r²SCANh+SOC gives HP-Bi2O3 (space group P31c) (-1.6% biaxial strain in the (10-10) plane) a computed E$_g$^dir of 2.650 eV, a strain energy per atom of 2.587 meV per atom and a mean in-plane stress (negative in compression) of -1.679 GPa. In experiments on unstrained Bi2O3 (β, tetragonal, P-421c), the band gap is 2.58 eV. GW (G0W0@HSE06) gives CdHg$_2$ZnTe$_4$ (space group P$\bar{4}$m2, #115) (-2% biaxial strain in the (110) plane) a computed E$_g$^dir of 0.899 eV.